First-principles data

AgBa2Fe2N3 (Cc)
functional: HSE
V/N: 18.3 Å³ per atom

CuCr4AlSe8 (F-43m)
functional: PET-OMat-S (machine-learned potential)
V/N: 20.8 Å³ per atom